Calculated properties

Crystal; Case; Method; Remark; Result
MoF₆(ads) → MoF₅(ads) + F(ads) on Mo(321) at an O precoverage of 10.8 nm⁻²; simulation cell of 1.11 nm² in the surface plane; harmonic transition-state theory on r2SCAN+rVV10//rev-vdW-DF2; "the same calculation in rev-vdW-DF2 missed its lab check on clean surfaces' barriers; the layer rearranges into a higher form than its reference, and a lower one may exist; it may split as it lands; may be too fast, as any rise to the separated fragments isn't counted; further bonds break past the saddle"; "log10 k_f(200 °C) in s⁻¹ 9.2; log10 k_f(300 °C) in s⁻¹ 9.7; log10 k_f(400 °C) in s⁻¹ 10.1"
the reaction Ru(PhEt)(chd)* → Ru(PhEt)* + chd* on Ru(10-15) precovered with 5.9 CO per nm²; 1.69 nm² cell, PhEt: ethylbenzene, chd: 1,3-cyclohexadiene; harmonic transition-state theory on RPBE//rev-vdW-DF2; "a bond is so stretched that an adsorbate may be little more than its pieces; an adsorbate's ring lies on the surface, and has nearly left its metal; the barrier may be far too high, as the path may not begin at the reactant's lowest pose; the barrier may be far too high, as the top wasn't joined to the reactant; no saddle, as the path falls straight to the products; may be too fast, as any rise to the separated fragments isn't counted; the reactant is unbound in this method, so this means little"; "log10 k_f(200 °C) in s⁻¹ 9.3; log10 k_f(300 °C) in s⁻¹ 10.0; log10 k_f(400 °C) in s⁻¹ 10.5"
H–P bond cleavage in adsorbed PH, leaving H* and P*, on Ni₂Al₃(101̄1) with Al termination; -; harmonic transition-state theory on rev-vdW-DF2; this method missed its lab check on barriers; "log10 k_f(200 °C) in s⁻¹ 10.3; log10 k_f(300 °C) in s⁻¹ 10.7; log10 k_f(400 °C) in s⁻¹ 11.0; log₁₀(k_−1/s⁻¹), reverse step, per site with θ = 1 for each reacting adsorbate, T = 300 °C 1.5"
CH₃C(CH)N* → CH₃CN* + CH* on the Ni/Si-terminated NiSi(010) surface (b < a < c); -; harmonic transition-state theory on optB88-vdW//rev-vdW-DF2; "the same calculation in rev-vdW-DF2 missed its lab check on barriers; the barrier may be too low, as DFT didn't follow the whole path"; "log10 k_f(200 °C) in s⁻¹ -0.2; log10 k_f(300 °C) in s⁻¹ 2.1; log10 k_f(400 °C) in s⁻¹ 3.8; log₁₀(k_−1/s⁻¹), reverse step, per site with θ = 1 for each reacting adsorbate, T = 300 °C 1.0"
reaction Ru(tmm)* → Ru(CH2C(CH)CH2)* + H* on Al/Ru-terminated RuAl(110); tmm: trimethylenemethane; harmonic transition-state theory on rev-vdW-DF2; this method missed its lab check on barriers; "log10 k_f(200 °C) in s⁻¹ 11.2; log10 k_f(300 °C) in s⁻¹ 11.6; log10 k_f(400 °C) in s⁻¹ 11.8; log₁₀(k_−1/s⁻¹), reverse step, per site with θ = 1 for each reacting adsorbate, T = 300 °C 9.0"
reaction N2H4* → 2 NH2* on Ir(211) precovered with 1.6 hfac per nm²; 1.82 nm² cell, hfac: hexafluoroacetylacetonate; harmonic transition-state theory on rev-vdW-DF2; this method missed its lab check on clean surfaces' barriers; "log10 k_f(200 °C) in s⁻¹ 11.3; log10 k_f(300 °C) in s⁻¹ 11.7; log10 k_f(400 °C) in s⁻¹ 11.9; log₁₀(k_−1/s⁻¹), reverse step, per site with θ = 1 for each reacting adsorbate, T = 300 °C -5.6"
reaction of adsorbed Co(CH₂CHCH₂) with adsorbed H to give adsorbed Co and adsorbed CH₃CHCH₂ on the Co/Si-terminated (110) surface of CoSi₂; -; harmonic transition-state theory on rev-vdW-DF2; "this method missed its lab check on barriers; the saddle is only one stage's, and another may be higher; DFT didn't follow the whole path"; "base-10 logarithm of the per-site forward rate constant in s⁻¹ at 200 °C and unit coverages 7.2; base-10 logarithm of the per-site forward rate constant in s⁻¹ at 300 °C and unit coverages 8.3; base-10 logarithm of the per-site forward rate constant in s⁻¹ at 400 °C and unit coverages 9.0; log₁₀(k_−1/s⁻¹), reverse step, per site with θ = 1 for each reacting adsorbate, T = 300 °C 1.8"
reaction Mo((CH3)3CNH)((CH3)3CN)N* → Mo((CH3)3CN)N* + (CH3)3CNH* on Mo/N-terminated β-Mo2N(001); -; harmonic transition-state theory on rev-vdW-DF2; this method missed its lab check on barriers; "log10 k_f(200 °C) in s⁻¹ 2.1; log10 k_f(300 °C) in s⁻¹ 3.9; log10 k_f(400 °C) in s⁻¹ 5.3"
reaction TiCpCl2* → TiCl2* + (Cp)* on Si/Ti-terminated Ti5Si3(0001); -; harmonic transition-state theory on r2SCAN+rVV10//rev-vdW-DF2; "the same calculation in rev-vdW-DF2 missed its lab check on barriers; run without spin, with rev-vdW-DF2's change with spin added; the program warned about an electronic state; an adsorbate's ring lies on the surface, and has nearly left its metal"; "log10 k_f(200 °C) in s⁻¹ 5.9; log10 k_f(300 °C) in s⁻¹ 7.1; log10 k_f(400 °C) in s⁻¹ 7.9"
Si₂H₆(ads) → SiH₃SiH₂(ads) + H(ads) on Si-terminated tetragonal WSi₂(112), N(CH₃)₂-precovered at 4.0 nm⁻²; simulation cell of 1.24 nm² in the surface plane; harmonic transition-state theory on r2SCAN+rVV10//rev-vdW-DF2; the same calculation in rev-vdW-DF2 missed its lab check on clean surfaces' barriers; "log10 k_f(200 °C) in s⁻¹ 5.3; log10 k_f(300 °C) in s⁻¹ 6.3; log10 k_f(400 °C) in s⁻¹ 7.1; log₁₀(k_−1/s⁻¹), reverse step, per site with θ = 1 for each reacting adsorbate, T = 300 °C 0.9; decadic logarithm of the reactive sticking coefficient at 300 °C in the absence of blocking by the layer -6.2"
reaction SiH3Cl* → SiH3* + Cl* on Si-terminated MnP-type RhSi(011) (axes b < a < c) precovered with 8.8 Cl per nm²; simulation cell of 1.58 nm² in the surface plane; harmonic transition-state theory on optB88-vdW//rev-vdW-DF2; the same calculation in rev-vdW-DF2 missed its lab check on clean surfaces' barriers; "log10 k_f(200 °C) in s⁻¹ -5.3; log10 k_f(300 °C) in s⁻¹ -2.3; log10 k_f(400 °C) in s⁻¹ -0.2; log₁₀(k_−1/s⁻¹), reverse step, per site with θ = 1 for each reacting adsorbate, T = 300 °C -0.7; decadic logarithm of the reactive sticking coefficient at 300 °C in the absence of blocking by the layer -14.8"
the reaction Pt(CH3)3(Cp)* → Pt(CH3)3* + (Cp)* on Si-terminated PtSi(011) (axes b < a < c) precovered with 5.7 Cl per nm²; 1.58 nm² cell; harmonic transition-state theory on r2SCAN+rVV10//rev-vdW-DF2; "the same calculation in rev-vdW-DF2 missed its lab check on clean surfaces' barriers; the surface itself rearranges; the layer rearranges into a higher form than its reference, and a lower one may exist; DFT didn't follow the whole path; may be too fast, as any rise to the separated fragments isn't counted"; "log10 k_f(200 °C) in s⁻¹ 0.1; log10 k_f(300 °C) in s⁻¹ 2.2; log10 k_f(400 °C) in s⁻¹ 3.6; decadic logarithm of the reactive sticking coefficient at 300 °C in the absence of blocking by the layer -11.7"
reaction Al(CH3)(Cp)* → Al(CH3)* + (Cp)* on Al-terminated NiAl(100); -; harmonic transition-state theory on r2SCAN+rVV10//rev-vdW-DF2; "the same calculation in rev-vdW-DF2 missed its lab check on barriers; an adsorbate's ring lies on the surface, and has nearly left its metal; no saddle, as the path falls straight to the products"; "log10 k_f(200 °C) in s⁻¹ 13.0; log10 k_f(300 °C) in s⁻¹ 13.1; log10 k_f(400 °C) in s⁻¹ 13.1"
decomposition of Al(CH₃)₂Cl* to Al(CH₃)Cl* + CH₃* on PF₃-covered Al/Ir-terminated IrAl(110) at 2.9 PF₃/nm²; simulation cell of 1.02 nm² in the surface plane; harmonic transition-state theory on rev-vdW-DF2; "this method missed its lab check on clean surfaces' barriers; a bond is so stretched that an adsorbate may be little more than its pieces; it may split as it lands; the saddle has no imaginary mode on a rigid slab; may be too fast, as any rise to the separated fragments isn't counted"; "log10 k_f(200 °C) in s⁻¹ 11.1; log10 k_f(300 °C) in s⁻¹ 11.4; log10 k_f(400 °C) in s⁻¹ 11.6"
the reaction N2H4* → 2 NH2* on Rh(111) precovered with 1.9 (MeCp) per nm²; 1.57 nm² cell; harmonic transition-state theory on optB88-vdW//rev-vdW-DF2; the same calculation in rev-vdW-DF2 missed its lab check on clean surfaces' barriers; "log10 k_f(200 °C) in s⁻¹ 9.2; log10 k_f(300 °C) in s⁻¹ 9.7; log10 k_f(400 °C) in s⁻¹ 10.1; log₁₀(k_−1/s⁻¹), reverse step, per site with θ = 1 for each reacting adsorbate, T = 300 °C -2.1"
reaction Zr(CH2)* → Zr* + CH2* on Al-terminated D023-ZrAl3(110); -; harmonic transition-state theory on rev-vdW-DF2; this method missed its lab check on barriers; "log10 k_f(200 °C) in s⁻¹ 3.3; log10 k_f(300 °C) in s⁻¹ 5.0; log10 k_f(400 °C) in s⁻¹ 6.1; log₁₀(k_−1/s⁻¹), reverse step, per site with θ = 1 for each reacting adsorbate, T = 300 °C 5.4"
the reaction SiHCH3* → SiCH3* + H* on Sc/Si-terminated ScSi(010) (axes c < a < b); -; harmonic transition-state theory on RPBE//rev-vdW-DF2; -; "log10 k_f(200 °C) in s⁻¹ 7.6; log10 k_f(300 °C) in s⁻¹ 8.5; log10 k_f(400 °C) in s⁻¹ 9.2; log₁₀(k_−1/s⁻¹), reverse step, per site with θ = 1 for each reacting adsorbate, T = 300 °C 7.3"
formation of Al(CH₃)₂* and Cl* from Al(CH₃)₂Cl* on the Al/Co-terminated CoAl(110) slab with CH₂CHCH₂ preadsorbed at a surface density of 3.3 nm⁻²; simulation cell of 0.91 nm² in the surface plane; harmonic transition-state theory on rev-vdW-DF2; "this method missed its lab check on clean surfaces' barriers; the barrier may be too high, as the path starts above the reactants' lowest state; the layer rearranges into a higher form than its reference, and a lower one may exist; no saddle, and the path may rise further; may be too fast, as any rise to the separated fragments isn't counted"; "log10 k_f(200 °C) in s⁻¹ 7.0; log10 k_f(300 °C) in s⁻¹ 7.9; log10 k_f(400 °C) in s⁻¹ 8.5; decadic logarithm of the reactive sticking coefficient at 300 °C in the absence of blocking by the layer 0.0"
I-transfer step Al(N(CH₃)₂)3* + CuI* → Al(N(CH₃)₂)3I* + Cu* on Al/Cu-terminated η2-CuAl(001) (b < c < a axis setting); -; harmonic transition-state theory on r2SCAN+rVV10//rev-vdW-DF2; "the same calculation in rev-vdW-DF2 missed its lab check on barriers; the barrier may be too low, as DFT didn't follow the whole path"; "base-10 logarithm of the per-site forward rate constant in s⁻¹ at 200 °C and unit coverages -2.5; base-10 logarithm of the per-site forward rate constant in s⁻¹ at 300 °C and unit coverages 0.0; base-10 logarithm of the per-site forward rate constant in s⁻¹ at 400 °C and unit coverages 1.8; log₁₀(k_−1/s⁻¹), reverse step, per site with θ = 1 for each reacting adsorbate, T = 300 °C 6.4"
the reaction CH3C(CH2)CH2* → CH3C(CH)CH2* + H* on Al/Cu-terminated θ-CuAl2(101); -; harmonic transition-state theory on optB88-vdW//rev-vdW-DF2; "the same calculation in rev-vdW-DF2 missed its lab check on barriers; the surface itself rearranges"; "log10 k_f(200 °C) in s⁻¹ 1.1; log10 k_f(300 °C) in s⁻¹ 3.2; log10 k_f(400 °C) in s⁻¹ 4.6"
the reaction PtO(CH2CHCH2)* → PtO* + CH2CHCH2* on Pt(111); -; harmonic transition-state theory on rev-vdW-DF2; "this method missed its lab check on barriers; DFT didn't follow the whole path"; "log10 k_f(200 °C) in s⁻¹ 8.0; log10 k_f(300 °C) in s⁻¹ 8.9; log10 k_f(400 °C) in s⁻¹ 9.5; log₁₀(k_−1/s⁻¹), reverse step, per site with θ = 1 for each reacting adsorbate, T = 300 °C 6.8"
reaction Mo(CH3NCH2)(N(CH3)2)* → Mo(N(CH3)2)* + CH3NCH2* on Si-terminated Mo5Si3(110); -; harmonic transition-state theory on r2SCAN+rVV10//rev-vdW-DF2; the same calculation in rev-vdW-DF2 missed its lab check on barriers; "log10 k_f(200 °C) in s⁻¹ 2.2; log10 k_f(300 °C) in s⁻¹ 4.1; log10 k_f(400 °C) in s⁻¹ 5.5; log₁₀(k_−1/s⁻¹), reverse step, per site with θ = 1 for each reacting adsorbate, T = 300 °C 1.5"
the reaction TiCp2* + H* → Ti(Cp)* + CpH* on Si-terminated TiSi(210) (axes b < c < a); -; harmonic transition-state theory on RPBE//rev-vdW-DF2; "the surface itself rearranges; the path may rise further; a lower minimum lies just before the saddle; only an estimate, as no saddle converged"; "base-10 logarithm of the per-site forward rate constant in s⁻¹ at 200 °C and unit coverages -2.1; base-10 logarithm of the per-site forward rate constant in s⁻¹ at 300 °C and unit coverages 0.5; base-10 logarithm of the per-site forward rate constant in s⁻¹ at 400 °C and unit coverages 2.3"
the reaction Mo((CH3)3CN)2(N(CH3)2)2* → Mo((CH3)3CN)2(N(CH3)2)* + N(CH3)2* on Si-terminated Mo3Si(110); -; harmonic transition-state theory on optB88-vdW//rev-vdW-DF2; "the same calculation in rev-vdW-DF2 missed its lab check on barriers; the barrier may be far too high, as the path may not begin at the reactant's lowest pose"; "log10 k_f(200 °C) in s⁻¹ 4.8; log10 k_f(300 °C) in s⁻¹ 6.3; log10 k_f(400 °C) in s⁻¹ 7.3"
Si₂Cl₆* → 2 SiCl₃* reaction on silicon-terminated TaSi₂(101̄2) carrying a 2.6 nm⁻² N(CH₃)₂ precoverage; simulation cell of 1.53 nm² in the surface plane; harmonic transition-state theory on rev-vdW-DF2; "this method missed its lab check on clean surfaces' barriers; a lower path, on which other bonds change too, may exist; only an estimate, as no saddle converged; may be too fast, as any rise to the separated fragments isn't counted"; "log10 k_f(200 °C) in s⁻¹ -1.2; log10 k_f(300 °C) in s⁻¹ 1.3; log10 k_f(400 °C) in s⁻¹ 3.0; decadic logarithm of the reactive sticking coefficient at 300 °C in the absence of blocking by the layer -9.9"
reaction Ni(CH2CHCH2)(Cp)* → Ni(Cp)* + CH2CHCH2* on Ni-terminated δ-Ni2Si(100) (axes b < a < c) precovered with 3.8 Cl per nm²; simulation cell of 1.05 nm² in the surface plane; harmonic transition-state theory on RPBE//rev-vdW-DF2; "the layer rearranges into a higher form than its reference, and a lower one may exist; the barrier may be too high, as the path starts above the reactants' lowest state; may be too fast, as any rise to the separated fragments isn't counted; the reactant is unbound in this method, so this means little"; "log10 k_f(200 °C) in s⁻¹ 10.8; log10 k_f(300 °C) in s⁻¹ 11.2; log10 k_f(400 °C) in s⁻¹ 11.6"
reaction Ti(N(CH3)2)Cl2* → Ti(N(CH3)2)Cl* + Cl* on Si-terminated C49-TiSi2(021) (axes a < c < b); -; harmonic transition-state theory on rev-vdW-DF2; this method missed its lab check on barriers; "log10 k_f(200 °C) in s⁻¹ 10.7; log10 k_f(300 °C) in s⁻¹ 10.9; log10 k_f(400 °C) in s⁻¹ 11.1; log₁₀(k_−1/s⁻¹), reverse step, per site with θ = 1 for each reacting adsorbate, T = 300 °C 6.3"
SiH₂Cl–Cl bond-breaking step SiH₂Cl₂* → SiH₂Cl* + Cl* on Si-terminated NbSi₂(101̄2) with 7.8 CH₃O nm⁻² preadsorbed; simulation cell of 1.53 nm² in the surface plane; harmonic transition-state theory on rev-vdW-DF2; "this method missed its lab check on clean surfaces' barriers; the surface itself rearranges; an adsorbed state may be short-lived; it may split as it lands; the layer rearranges into a higher form than its reference, and a lower one may exist; only an estimate, as no saddle converged; further bonds break past the saddle"; "log10 k_f(200 °C) in s⁻¹ -4.6; log10 k_f(300 °C) in s⁻¹ -2.0; log10 k_f(400 °C) in s⁻¹ -0.1"
SiBr₃N(CH₃)₂* → SiBr₂N(CH₃)₂* + Br* on the Mo/Si-terminated (110) surface of tetragonal MoSi₂; -; harmonic transition-state theory on RPBE//rev-vdW-DF2; "an adsorbate has partly split; further bonds break past the saddle"; "log10 k_f(200 °C) in s⁻¹ 6.5; log10 k_f(300 °C) in s⁻¹ 7.2; log10 k_f(400 °C) in s⁻¹ 7.8"
HfCl₄* + SiI₃* → HfCl₃* + SiClI₃* over Si-terminated HfSi(210), with the axes ordered b < c < a; -; harmonic transition-state theory on rev-vdW-DF2; "this method missed its lab check on barriers; an adsorbate has partly split; close to its periodic image, so may depend on the cell's size; the barrier may be too low, as DFT didn't follow the whole path; a much lower path may exist"; "base-10 logarithm of the per-site forward rate constant in s⁻¹ at 200 °C and unit coverages -5.9; base-10 logarithm of the per-site forward rate constant in s⁻¹ at 300 °C and unit coverages -2.7; base-10 logarithm of the per-site forward rate constant in s⁻¹ at 400 °C and unit coverages -0.5"